Calculated properties

DFT (r2SCAN) predicts that S substituting for Mo at the coincidence interface of tetragonal MoSi₂(110) with N-terminated WC-type TaN(0001) (solute coverage 1 atom per 0.71 nm², 4:9 coincidence cell, 0.1° rotation, TaN strained 2.8% and 2.5%) (remark: not checked against measurements; an idealized interface, with no sites tried inside the TaN; the fracture surfaces are metastable; the host has moments that may be an artifact) has an energy to move a solute from a substitutional site in bulk MoSi₂ to the MoSi₂ fracture surface (negative if bound) of -7.88 eV.
r2SCAN+rVV10 predicts that Cu-for-Mo substitution at the commensurate interface of tetragonal MoSi₂(110) with two-layer graphene (one solute per 0.71 nm² of interface, 4:13 surface-cell match, rotation angle 13.9°, graphene under 2.1% and 1.8% in-plane strain) (remark: not checked against measurements; an idealized interface, with no sites tried inside the graphene) has an energy to move a solute from a substitutional site in bulk MoSi₂ to the MoSi₂ fracture surface (negative if bound) of -3.12 eV.